DFT results

Crystal	Space group	Case	Theory	Remark	Voronoi spin population of the atom [electrons]
monoclinic HfO$_2$	-	La-for-Hf substitution next to a Nb-for-Hf substitution, charge +1, spin 1/2, about C1 symmetry, nucleus: Hf with 7 O at 2.03 to 2.28 Å, 2.21 Å from the atom with the most spin	DD-PBE0 on HSE06 geometries	-	0.004
4H-CSi	P6$_3$mc	B-for-Si substitution next to a Mg-for-Si substitution, 4H polytype, charge 0, spin 3/2, on the quasi-cubic site of Si and the quasi-cubic site of Si, about C1 symmetry, nucleus: Si with 4 C at 1.88 to 1.90 Å, 1.88 Å from the atom with the most spin	PBEsol on HSE06 geometries	the ground state is unsure	0.014